Simulation summary

trigonal AuPd<sub>2</sub>Te<sub>6</sub> (P-31m) (+2.4% biaxial (0001) strain at constant perpendicular cell length) was studied in r2SCAN+rVV10, where its electronic density of states near the Fermi level (within about 0.2 eV) equals 0.518 states/eV per atom, its energy difference ΔE with respect to the unstrained lattice equals 14.72 meV per atom and its ⟨σ<sub>∥</sub>⟩ (tension positive) equals 3.757 GPa.